Calculated properties

- Mg/Si co-substituted Al0.67Sc0.33N in the layered hexagonal phase, kept flat, with cation-site fractions of 4.17% and 4.17%, respectively, stress-free, Al28Sc16Si2Mg2N48 SQS supercell, one configuration: DFT (PBEsol) (remark: not checked against measurements) relative energy (wurtzite phase = 0) 39.7 meV per formula unit